{"formula": "the gas-phase abstraction W(CH3)6 + H → W(CH2)(CH3)5 + H2", "xc": "transition-state theory with Eckart tunneling on r2SCAN-D4//ωB97X-D3(BJ)", "remark": "not checked against measurements", "common logarithm of the high-pressure limiting rate coefficient in cm³ molecule⁻¹ s⁻¹ at 100 °C": -10.1, "common logarithm of the high-pressure limiting rate coefficient in cm³ molecule⁻¹ s⁻¹ at 200 °C": -10.1, "common logarithm of the high-pressure limiting rate coefficient in cm³ molecule⁻¹ s⁻¹ at 300 °C": -10.1, "common logarithm of the high-pressure limiting rate coefficient in cm³ molecule⁻¹ s⁻¹ at 400 °C": -10.1}
{"formula": "zinc-blende GaAs", "sg": "F-43m", "case": "interstitial Co, charge +1, spin 1, about Td symmetry, nucleus: Ga with 4 As at 2.45 to 2.47 Å, 4.71 Å from the atom with the most spin, mean of 12 alike", "xc": "DD-PBE0 on HSE06 geometries", "remark": "the isotropic part lacks core polarization", "A_iso(⁶⁹Ga) [MHz]": 11.4, "b(⁶⁹Ga) (axial hf term, A∥ = a + 2b) [MHz]": 0.98}
{"formula": "W", "sg": "Im-3m", "case": "ordered alloy with Nb substituting for 1 of 16 W atoms, neutral W15Nb cell of symmetry Pm-3m, in tension along [100], other stresses relaxed", "xc": "r2SCAN meta-GGA", "strain perpendicular to both the pulling direction and [010] at 15% axial extension [%]": -4.3, "strain perpendicular to both the pulling direction and [010] at 17.5% axial extension [%]": -5.1, "strain perpendicular to both the pulling direction and [010] at 18.8% axial extension [%]": -5.6, "strain perpendicular to both the pulling direction and [010] at 20% axial extension [%]": -6.0}
{"formula": "near-interface In_Si in an a-SiO2/a-InGaZnO4 stack", "case": "0.9 Å into the amorphous SiO2 from interface 2, at a site bonded to 4 O", "xc": "HSE06 hybrid DFT", "remark": "one site in one model; includes a wider rearrangement of the stack; this method missed its lab check", "E_t − E_v (0/-1), a-InGaZnO4 [eV]": 0.80, "separation between the amorphous InGaZnO4 conduction-band edge and the 0/-1 trap level, E_C − E_t [eV]": 1.83, "E_t − E_v (0/-1), a-SiO2 [eV]": 1.89, "separation between the amorphous SiO2 conduction-band edge and the 0/-1 trap level, E_C − E_t [eV]": 5.58}
{"formula": "amorphous Al2O3 with 7.2 OH groups/nm²", "case": "Zr atom (bonded to 4 N, and to O of the surface) of intact adsorbed Zr(NMe2)4, coverage 0.45 per nm²", "xc": "r2SCAN ΔSCF on r2SCAN+rVV10 geometries", "remark": "its lab check passed, but had no case like this; one small patch, and a learned potential made the glass; the surface is metastable, as it has a lower form; its calibration, in a metal, may not carry over; at best metastable, as a reacted form is lower; less sure for a transition metal in a compound", "BE(Zr 3d5/2) relative to E_vac of the surface prior to adsorption (single-line experimental calibration) [eV]": 185.85}
{"formula": "bare Co(0001)", "case": "ordered monolayer of the carboxylic acid C7H5F9O2 (R-COOH → RCOO* + ½ H2, R = 1H,1H,2H,2H-perfluorohexyl), 3.81 molecules per nm², 2 per cell", "xc": "BEEF-vdW on rev-vdW-DF2 geometries", "remark": "not checked against measurements", "ΔE_rxn per molecule (vs uncoated surface + gas, negative if favourable) [eV]": -1.18, "work function of the surface without the monolayer [eV]": 5.14}
{"formula": "NbC", "sg": "Fm-3m", "case": "migration of the Ta interstitial", "xc": "PBEsol on r2SCAN geometries", "remark": "not checked against measurements; the ideal crystal is unstable in this method", "3D migration barrier [eV]": 0.71, "solution energy at the highest saddle point, relative to bulk Ta [eV]": 10.94, "E_int − E_min, with E_int for the true interstitial and E_min for the lowest-energy form, on a host site [eV]": 0.50, "activation energy for migration as a true interstitial, with no stop on a host atom's site [eV]": 0.21}
{"formula": "Al on Si's site near the interface of nitrided SiO2 on the polar faces of 4H-SiC", "case": "0.5 Å into the 4H-SiC from interface 1, the Si face, (0001), of 4H-SiC against nitrided SiO2", "xc": "HSE06 hybrid DFT", "remark": "one site in one model; shallow levels aren't counted", "thermodynamically stable charge state with E_F at the 4H-SiC valence band maximum [e]": 0.00, "q(E_F = E_C), 4H-SiC [e]": -1}
{"formula": "the reaction MoH2Cp2* → MoH2(cyclo[CCHCHCHCH])(Cp)* + H* on Mo(110)", "xc": "rev-vdW-DF2", "remark": "this method missed its lab check; an adsorbate's ring lies on the surface, and has nearly left its metal; it probably has a faster way to split", "E_a from the adsorbed reactant [eV]": 0.95}
{"formula": "O vacancy near an interface of the HfO2/SiO2/Si(001) stack", "case": "1.8 Å into the amorphous HfO2 from interface 3, the second interface of SiO2 with HfO2, at a site bonded to 3 Hf", "xc": "HISS", "remark": "one site in one model; the same calculation in HSE06 missed its lab check", "E_t − E_v (+1/0), Si [eV]": 1.38}
{"formula": "N_O in the TiN(001)/m-HfO2(010)/TiN(001) stack with 7.5 excess O per nm²", "case": "7.4 Å from the electrode's outer plane at interface 1, in the monoclinic HfO2, at a site bonded to 3 Hf, 9.4×10¹³ per cm²", "xc": "HSE06 hybrid DFT", "remark": "one site in one model; far spins add noise; not checked against measurements", "defect formation energy for electrons exchanged with the electrode Fermi level, with respect to N2 and O2 molecules [eV]": 4.21}
{"formula": "hydroxylated m-HfO2(001) (7.6 bridging OH nm⁻²)", "case": "reaction O-H* + O-Ta(NtBu)(NEt2)2* → (O)2Ta(NtBu)(NEt2)* + HNEt2 (later ligand exchange; following O-H* + Ta(NtBu)(NEt2)3 → O-Ta(NtBu)(NEt2)2* + HNEt2; the grafted Ta is bonded to two O and one OH of the surface), 1.06 nm² cell", "xc": "transition-state theory on r2SCAN+rVV10", "remark": "this method missed its lab check on barriers; the products lie above the transition state", "log_10 of the elementary rate constant k in s⁻¹ for passage over the barrier at T = 100 °C": -1.7, "log_10 of the elementary rate constant k in s⁻¹ for passage over the barrier at T = 200 °C": 1.4, "log_10 of the elementary rate constant k in s⁻¹ for passage over the barrier at T = 300 °C": 3.4, "log_10 of the elementary rate constant k in s⁻¹ for passage over the barrier at T = 400 °C": 4.8}